Computed values

Calculations on cubic Mg3V4Ru8Ge (space group Pm-3m, No. 221) with PBEsol yield a rigidity modulus of 97 GPa and a Young's modulus E of 255 GPa.
Calculations on monoclinic Ga2Se5 (space group C2/m, No. 12) with HSE06 yield a theoretical minimum direct band gap of 2.25 eV and a theoretical SOC-corrected band gap of 1.83 eV.
Calculations on rhombohedral SnAs3 (space group R-3m, No. 166) with r2SCAN yield a volume per atom of 24.4 Å³ per atom.
With r2SCAN, we obtain for a (101)-oriented tetragonal MoReSi4 surface (space group P4/mmm, No. 123) a work function φ of 4.85 eV.
Calculations on orthorhombic K2Nb2MoO6 (space group Amm2, No. 38) with r2SCAN yield a volume per atom of 13.3 Å³ per atom.
Calculations on orthorhombic Cs2RbAl2AsSe3 (space group Pnma, No. 62) with r2SCAN+rVV10 yield a mass per unit volume of 4.03 g/cm^3, a signed distance to the hull of all other phases (positive above) of 22 meV/atom and a crystal binding energy relative to isolated atoms of 3.56 eV per atom.
With r2SCAN, we obtain for a (103)-oriented tetragonal ZrNi2Si2 surface (space group I4/mmm, No. 139) (nonmagnetic calculation) a work function φ of 4.44 eV.
With r2SCAN, we obtain for orthorhombic Al2W3N6 (space group Cmcm, No. 63) a bulk elastic modulus of 228 GPa.
Calculations on NiAs-type IrSb with r2SCAN yield a formation energy from the elements of -0.23 eV per atom.
Calculations on P_S in monoclinic Zn2BeS3 (space group Cc, No. 9) with the study of a defect (r2SCAN+rVV10, along one configuration coordinate) yield a defect electron-phonon coupling strength (Huang-Rhys S) of 9.3 and a room-temperature linewidth of the acceptor emission band of 0.35 eV.
With r2SCAN, we obtain for orthorhombic Cs2LiPO4 (space group Cmc2_1, No. 36) a formation energy from the elements of -2.45 eV per atom.
Calculations on CaY4W2O12 (space group C2/m) with r2SCAN yield a theoretical minimum direct band gap of 1.85 eV.